First-principles data

Within r²SCAN, Be2SnSiAs4 [I-4] is found to have an a-axis lattice constant of 5.477 Å, a c-axis lattice parameter of 10.98 Å, a D_calc of 4.682 g cm⁻³, an average distance from each atom to its closest neighbor of 2.320 Å and an As–neighbour distance averaged over the 4 closest atoms of 2.381 Å. a (010)-oriented Cu1 La2 Si2 surface [C2/m, #12] (8.4-Å-thick slab) was studied in PBEsol, where its DOS near E_F (about ±0.2 eV) equals 0.809 states/eV per atom. Within HSE06@PBE, a (010)-oriented Al2 As1 Ga1 P2 surface [Imm2, #44] (5.9-Å-thick slab) is found to have an electron affinity of 4.81 eV. Within r²SCAN, a (100)-oriented As2 Ba1 O8 V1 surface [C2/m, #12] (12.3-Å-thick slab) is found to have a surface energy of 0.74 J/m². Co1 Fe2 Si1 [I4/mmm, #139] was studied in PBEsol, where its bulk modulus equals 249 GPa. Within r2SCAN+D4, Ba1 Na2 Se4 Si1 [I-42m, #121] is found to have a calculated widest gap in the density of states around E_F of 2.667 eV and a calculated occupied-unoccupied gap of 2.667 eV. Within PBEsol, In1 La1 Rh1 [P-62m, #189] is found to have a formation energy per atom of -0.71 eV atom⁻¹. Within r²SCAN, a (100)-oriented Ga5 Mn2 Ti1 surface [I4/mmm, #139] (5.7-Å-thick slab) (remark: doubtful) is found to have a work function of 4.43 eV. A thin film exposing the (100) face of Au1 Ca1 Ga2 Pd1 (thickness ≈ 8 Å, indices referred to the ordered cell, Ag substituted for the outermost Au) was studied in HSE06, where its work function equals 3.81 eV. Ag substituting for Pt in Al3 Co1 Ni1 Pt1 [P4/mmm, #123] (substitution level 1/8) was studied in optPBE-vdW (remark: doubtful: it includes the strain energy of another functional's geometry), where its ΔE_sub equals 1.74 eV. Within PBEsol, a (001)-oriented Al1 Pt6 Y2 surface [C2/m, #12] (18.0-Å-thick slab) is found to have a surface energy of 1.06 J/m². Mg2Zn5CdSe8 [P1] (close pair) was studied in PBEsol, where its pair interaction energy E_int (negative values indicate attraction) equals -0.055 eV.